Hg2Zn2S3Se (space group P3m1) / PET-MAD-S 1.6 (machine-learned potential) / polycrystalline shear modulus in the Voigt-Reuss-Hill approximation: 19.92 GPa / Hill-averaged Young's modulus: 53.81 GPa / elastic constant C11: 83.78 GPa / elastic constant C12: 47.26 GPa / elastic constant C13: 42.29 GPa / elastic constant C33: 112.3 GPa
Sn₂CdHgBa₄ (space group R3̄m) / PBE (remark: doubtful) / polycrystalline shear modulus in the Voigt-Reuss-Hill approximation: 16.01 GPa / Hill-averaged Young's modulus: 39.55 GPa / elastic constant C11: 47.35 GPa / elastic constant C12: 14.41 GPa / elastic constant C13: 12.75 GPa / elastic constant C33: 49.49 GPa
Ge₂As₂O (space group Cmc2₁) / MACE-MPA-0 (machine-learned potential) / polycrystalline shear modulus in the Voigt-Reuss-Hill approximation: 20.90 GPa / Hill-averaged Young's modulus: 49.98 GPa / highest Γ-point phonon frequency of the simulation cell: 529.1 cm⁻¹ / νH: 0.196 / vL (polycrystal): 3.462 km/s / polycrystalline transverse sound velocity: 2.129 km/s
In4AsPO10 (space group P1) / PBE / polycrystalline shear modulus in the Voigt-Reuss-Hill approximation: 40.40 GPa / Hill-averaged Young's modulus: 103.1 GPa / highest Γ-point phonon frequency of the simulation cell: 994.5 cm⁻¹ / enthalpy of mixing ΔH_mix from the P1̄ end members In₂PO₅ and In₂AsO₅: 3.574 meV atom⁻¹ / νH: 0.277 / vL (polycrystal): 4.848 km/s
Al₂PAs (space group R3m) / PET-OMAD-S (machine-learned potential) / polycrystalline shear modulus in the Voigt-Reuss-Hill approximation: 38.54 GPa / Hill-averaged Young's modulus: 98.77 GPa / elastic constant C11: 135.3 GPa / elastic constant C12: 50.53 GPa / elastic constant C13: 40.71 GPa / elastic constant C33: 143.1 GPa
Ni₃Fe₂ (space group Immm) / EAM (force field) / polycrystalline shear modulus in the Voigt-Reuss-Hill approximation: 57.84 GPa / Hill-averaged Young's modulus: 153.3 GPa / νH: 0.326 / vL (polycrystal): 5.124 km/s / polycrystalline transverse sound velocity: 2.605 km/s / Debye temperature from elastic constants: 388.3 K
Cd₄MgSe₅ (space group R3m) / PET-OMat-S (machine-learned potential) / polycrystalline shear modulus in the Voigt-Reuss-Hill approximation: 15.44 GPa / Hill-averaged Young's modulus: 41.53 GPa / elastic constant C11: 69.92 GPa / elastic constant C12: 34.65 GPa / elastic constant C13: 29.91 GPa / elastic constant C33: 73.61 GPa
MnVBe (space group Ama2) / MACE-MPA-0 (machine-learned potential) / polycrystalline shear modulus in the Voigt-Reuss-Hill approximation: 75.63 GPa / Hill-averaged Young's modulus: 199.6 GPa / νH: 0.319 / vL (polycrystal): 6.937 km/s / polycrystalline transverse sound velocity: 3.575 km/s / Debye temperature from elastic constants: 540.0 K
NiRb₂O₂ (space group I4/mmm) / SevenNet-0+D3(BJ) (machine-learned potential) / polycrystalline shear modulus in the Voigt-Reuss-Hill approximation: 11.31 GPa / Hill-averaged Young's modulus: 29.56 GPa / elastic constant C11: 36.81 GPa / elastic constant C12: 14.23 GPa / elastic constant C13: 17.14 GPa / elastic constant C33: 68.38 GPa
GaInSeTe (space group R3m) / PBE+D3(BJ) / polycrystalline shear modulus in the Voigt-Reuss-Hill approximation: 16.88 GPa / Hill-averaged Young's modulus: 41.95 GPa / elastic constant C11: 65.14 GPa / elastic constant C12: 18.58 GPa / elastic constant C13: 13.02 GPa
Ti₃TaSi₄ (space group Pmmm) / PET-MAD-S 1.6 (machine-learned potential) / polycrystalline shear modulus in the Voigt-Reuss-Hill approximation: 62.22 GPa / Hill-averaged Young's modulus: 162.5 GPa / νH: 0.306
Ga₂AlIn₃S₂Se₄ (space group Cm) / SevenNet-l3i5+D3(BJ) (machine-learned potential) / polycrystalline shear modulus in the Voigt-Reuss-Hill approximation: 11.79 GPa / Hill-averaged Young's modulus: 31.03 GPa / highest Γ-point phonon frequency of the simulation cell: 344.8 cm⁻¹ / enthalpy of mixing ΔH_mix from the Cm end members In₃Ga₃S₂Se₄ and In₃Al₃S₂Se₄: 1.606 meV atom⁻¹
Ge₄Te₃Se (space group R3m) / LDA / polycrystalline shear modulus in the Voigt-Reuss-Hill approximation: 32.60 GPa / Hill-averaged Young's modulus: 78.98 GPa / elastic constant C11: 106.7 GPa / elastic constant C12: 23.11 GPa / elastic constant C13: 28.65 GPa / elastic constant C33: 54.22 GPa
K4Na2Al2AsP3 (space group Cm) / PBE / polycrystalline shear modulus in the Voigt-Reuss-Hill approximation: 15.89 GPa / Hill-averaged Young's modulus: 38.92 GPa / highest Γ-point phonon frequency of the simulation cell: 365.1 cm⁻¹ / enthalpy of mixing ΔH_mix from the Ibam end members K₂NaAlAs₂ and K₂NaAlP₂: 1.148 meV atom⁻¹ / νH: 0.225 / vL (polycrystal): 4.480 km/s
Ga₂InAlO₆ (space group R3) / MACE-MPA-0 (machine-learned potential) / polycrystalline shear modulus in the Voigt-Reuss-Hill approximation: 84.91 GPa / Hill-averaged Young's modulus: 220.7 GPa / elastic constant C11: 334.8 GPa / elastic constant C12: 148.6 GPa / elastic constant C13: 103.8 GPa / elastic constant C33: 284.6 GPa
InTaScC (space group P6̄m2) / PET-OMAD-S (machine-learned potential) / polycrystalline shear modulus in the Voigt-Reuss-Hill approximation: 72.88 GPa / Hill-averaged Young's modulus: 181.8 GPa / elastic constant C11: 221.3 GPa / elastic constant C12: 63.10 GPa / elastic constant C13: 70.23 GPa / elastic constant C33: 227.8 GPa
Pb₅S₄Se (space group Immm) / PET-OMAD-S (machine-learned potential) / polycrystalline shear modulus in the Voigt-Reuss-Hill approximation: 24.39 GPa / Hill-averaged Young's modulus: 63.36 GPa / νH: 0.299 / vL (polycrystal): 3.289 km/s / polycrystalline transverse sound velocity: 1.762 km/s / Debye temperature from elastic constants: 197.1 K
B₄AsN₃ (space group P4̄3m) / LDA / polycrystalline shear modulus in the Voigt-Reuss-Hill approximation: 254.6 GPa / Hill-averaged Young's modulus: 584.9 GPa / enthalpy of mixing ΔH_mix from the F4̄3m end members BAs and BN: 657.5 meV atom⁻¹ / νH: 0.149 / Vickers hardness (empirical model): 38.44 GPa / vL (polycrystal): 11.78 km/s
MoHfN₂ (space group P6̄m2) / MACE-MPA-0 (machine-learned potential) / polycrystalline shear modulus in the Voigt-Reuss-Hill approximation: 125.4 GPa / Hill-averaged Young's modulus: 327.3 GPa / elastic constant C11: 432.1 GPa / elastic constant C12: 180.4 GPa / elastic constant C13: 178.2 GPa / elastic constant C33: 611.1 GPa
PdPtTe₄ (space group P2₁/c) / SevenNet-l3i5 (machine-learned potential) / polycrystalline shear modulus in the Voigt-Reuss-Hill approximation: 14.36 GPa / Hill-averaged Young's modulus: 40.67 GPa / νH: 0.416 / vL (polycrystal): 3.344 km/s / polycrystalline transverse sound velocity: 1.267 km/s / Debye temperature from elastic constants: 146.1 K
Ta₂BP (space group R3̄m) / SevenNet-l3i5 (machine-learned potential) / polycrystalline shear modulus in the Voigt-Reuss-Hill approximation: 69.14 GPa / Hill-averaged Young's modulus: 185.3 GPa / elastic constant C11: 284.4 GPa / elastic constant C12: 118.7 GPa / elastic constant C13: 173.7 GPa / elastic constant C33: 234.0 GPa
Ni12Al2BiSb (space group Fmm2) / MACE-MPA-0 (machine-learned potential) / polycrystalline shear modulus in the Voigt-Reuss-Hill approximation: 56.11 GPa / Hill-averaged Young's modulus: 151.1 GPa / highest Γ-point phonon frequency of the simulation cell: 288.8 cm⁻¹ / enthalpy of mixing ΔH_mix from the Pmm2 end members Ni₆AlBi and Ni₆AlSb: 0.463 meV atom⁻¹ / νH: 0.347 / vL (polycrystal): 5.109 km/s
Si₃Ge₅ (space group P4̄3m) / PBEsol / polycrystalline shear modulus in the Voigt-Reuss-Hill approximation: 55.04 GPa / Hill-averaged Young's modulus: 133.6 GPa / νH: 0.213 / Vickers hardness (empirical model): 8.311 GPa / vL (polycrystal): 5.931 km/s / polycrystalline transverse sound velocity: 3.580 km/s
PbSn₄GeTe₆ (space group C2/m) / PET-OMat-S (machine-learned potential) / polycrystalline shear modulus in the Voigt-Reuss-Hill approximation: 21.32 GPa / Hill-averaged Young's modulus: 53.56 GPa / highest Γ-point phonon frequency of the simulation cell: 131.1 cm⁻¹ / enthalpy of mixing ΔH_mix from the P3̄m1 end members Sn₂GeTe₃ and Sn₂PbTe₃: 6.350 meV atom⁻¹ / νH: 0.256 / vL (polycrystal): 3.162 km/s